{"formula": "NbWMn4", "sg": "P-3m1", "case": "+2% biaxial strain in the (0001) plane", "xc": "DFT-r2SCAN", "energy relative to the unstrained cell [meV/atom]": 13.99, "mean in-plane stress, positive in tension [GPa]": 8.975}
{"formula": "AgGaS3Zn", "sg": "Cm", "case": "-1% (001) biaxial strain", "xc": "DFT-r2SCAN", "mean electron effective mass [m_e]": 0.19}
{"formula": "Al2BaO8Sn2", "sg": "P-3", "xc": "DFT-PBEsol", "shear modulus (Hill average) [GPa]": 21.66, "Young's modulus (Hill average) [GPa]": 59.28, "elastic constant C11 [GPa]": 115.1, "elastic constant C12 [GPa]": 67.51, "elastic constant C13 [GPa]": 53.18}
{"formula": "AuCu2Pd6Sn3", "sg": "Pmmm", "case": "-2.25% (010) biaxial strain", "xc": "DFT-r2SCAN", "longest distance from Cu to its first shell of neighbours [Å]": 2.859, "strain normal to the (010) plane [%]": 3.153}
{"formula": "CoNiPtSi3", "sg": "Pmm2", "case": "+0.5% (100) biaxial strain", "xc": "PET-OMat-S (machine-learned potential)", "remark": "doubtful: it relaxed to a cell whose proportions differ from the given one's by over 8%", "volume [Å³/atom]": 13.8}
{"formula": "B2CoMn", "sg": "Pmc21", "case": "at 4 gigapascals", "xc": "DFT (LDA)", "density of states within about 0.2 eV of the Fermi level [states/eV per atom]": 0.929, "spin polarisation near the Fermi level [%]": 10.06, "largest spin moment on one atom [μB]": 0.653}
{"formula": "C22H8S6", "sg": "P-1", "case": "at 1 GPa", "xc": "r²SCAN+rVV10", "hole mass (harmonic mean over directions) [m_e]": 2.478}
{"formula": "Pt4Si4TiZr2", "sg": "Immm", "xc": "DFT-PBEsol", "volume [Å³/atom]": 15.8}
{"formula": "Ag4S6SeTe", "sg": "P1", "xc": "DFT-HSE06", "calculated smallest direct gap [eV]": 2.260, "median energy of the optical transitions [eV]": 5.436}
{"formula": "F4NiSr", "sg": "Cmcm", "xc": "DFT-PBEsol", "remark": "doubtful", "mean electron effective mass [m_e]": 1.51}
{"formula": "C2H8MnN2O4Te2", "sg": "P21/c", "case": "at 8 gigapascals", "xc": "rVV10", "hole mass (harmonic mean over directions) [m_e]": 1.021, "largest spin moment on one atom [μB]": 4.081}
{"formula": "ZrMo2O8", "sg": "P-3m1", "case": "at 1.5 GPa", "xc": "r²SCAN+rVV10", "calculated band gap [eV]": 3.55}